First-principles data

ωB97X-D3(BJ) run on gaseous YH3⁺, doublet, rearranged, cation of: yttrium trihydride finished: smallest Y–H separation = 1.913 angstrom